DFT results

[TASK on r2SCAN geometries] Mn-substituted SnO₂ (P42/mnm, Sn-site dopant fraction x = 4.17%, N_Mn = 1.1×10²¹ cm⁻³), neutral dopants in a periodic supercell, undoped r2SCAN lattice parameters, without SOC (remark: not checked against measurements): fraction of the conduction band edge state on manganese = 1.0 %, Ec(minority spin) − Ec(majority spin) = -0.001 eV